Simulation summary

PbMoF6 (P312), uniaxial [0001] strain of -3%
functional: r²SCAN
magnetization M: 0.2 μB/atom

Cr5Al2CN2 (R-3m), ferromagnetic configuration
functional: r²SCAN
magnetization M: 0.9 μB/atom

TiWMoCo (Imm2)
functional: GGA-PBEsol
magnetization M: 0.2 μB/atom

Hf5CrN6 (C2/m)
functional: GGA-PBEsol
remark: not the ground state
magnetization M: 0.2 μB/atom

AgMnBi (P4/nmm)
functional: GGA-PBEsol
magnetization M: 0.0 μB/atom

BaLaMn2S5 (P4/mmm), +1.5% (001) biaxial strain
functional: GGA-PBEsol
magnetization M: 1.0 μB/atom

Mo3Co3Ni2 (Pmm2)
functional: r²SCAN
magnetization M: 0.6 μB/atom

Fe2Co2Cu5Au3 (Cm), -1% (001) biaxial strain
functional: HSE
magnetization M: 0.9 μB/atom